Computed values

Compound & Symmetry & System & Functional & Remark & Result \\
\hline
Pd$_{5}$AgP & No. 123 & r2SCAN-optimized geometry & HSE06 + Boltzmann transport with a constant mean free path & the same calculation in r2SCAN missed its lab check & apparent carrier density 1/(e·abs(⟨R$_{H}$⟩)) at 295 K 3.95 ×10²² cm⁻³; Hall mobility at 295 K normalized to a 1 nm mean free path 1.17 cm² V⁻¹ s⁻¹ \\
bixbyite In$_{2}$O$_{3}$ & No. 206 & H$_{i}$-F$_{i}$ pair, charge 0, C1 symmetry, local vibrational mode: the 2nd highest of 6, a bend or wag of H across its bond to O & HSE06 at r2SCAN's lattice & - & harmonic wavenumber ν̃ 992 cm^-1 \\
dissociation of adsorbed HCN into adsorbed CN and H on Mo/N-terminated β-Mo$_{2}$N(001) & - & - & r2SCAN+rVV10//rev-vdW-DF2 & not checked against measurements & Δ$_{r}$E for separately adsorbed species -0.22 eV \\
4H-SiC & P63mc & vanadium (V, which isn't a vacancy) on Si's site, on the quasi-cubic site of Si, net spin 1 μB at charge 0 and 2 μB at charge -1 & HSE06 hybrid DFT & such energies were too low in their lab check & E$_{em}$^vert (e⁻ capture, initial q = 0) 0.80 eV; vertical optical transition energy for electron ionization at q = -1 1.56 eV; vertical optical emission energy, defect to valence band, charge -1 before capture 1.58 eV; vertical valence-band-to-defect transition energy, initial charge 0 2.34 eV \\
(101)-oriented α-cristobalite SiO$_{2}$ with a single-silanol surface concentration of 4.9 × 10¹⁴ cm⁻² & - & surface O atom (bonded to H and Si, and to Hf of the adsorbate; level with the adsorbate-free surface's top heavy atom) beside the adsorbed product of the step O-H* + HfCp(NMe2)3 → O-Hf(NMe2)3* + CpH, adsorption density 0.61 nm⁻² & PBEsol ΔSCF on r2SCAN+rVV10 geometries & its lab check passed, but had no case like this; the product may have lower forms & O 1s XPS peak position on a binding-energy scale zeroed at the adsorbate-free surface's vacuum level and calibrated with one measured line 538.85 eV; O 1s CLS relative to the substrate component 0.91 eV \\
the aqueous oxidation of the Ge-Si bond of GeH(GeH3)(SiH3)-SiH3 (a cluster model of SiGe) by peracetic acid & - & 3 further explicit waters, etchant at 1 mol/L, one-step oxidation & PBE0-D3(BJ)/SMD//B3LYP-D4 & this method missed its lab check; the change with temperature is unreliable; ωB97M-V's barriers for Ge and SiGe are far above those from measured etch rates & log₁₀(k$_{TST}$/s⁻¹) per bond (80 °C, [etchant] = 1 M) -3.1 \\
the gas-phase dissociation Nb(NEt2)3⁺ (rearranged) → Nb(NEt2)2⁺ (rearranged) + NEt2 & - & - & ωB97M-V//ωB97X-D3(BJ) & not checked against measurements & dissociation energy D_0 3.92 eV \\
Al & - & Zn$_{Al}$ & DFT (PBEsol) & this method missed its lab check & formation energy change ΔE$_{form}$ for a -1.5% hydrostatic change in cell volume -14 meV; formation energy change ΔE$_{form}$ for a +1.5% hydrostatic change in cell volume 13 meV; ΔE$_{f}$ at -2% biaxial strain in the (111) plane -23 meV; ΔE$_{f}$ at +2% biaxial strain in the (111) plane 16 meV; strain-induced shift in formation energy, uniaxial stress along [100], ε = -1% -2 meV; strain-induced shift in formation energy, uniaxial stress along [100], ε = +1% 4 meV \\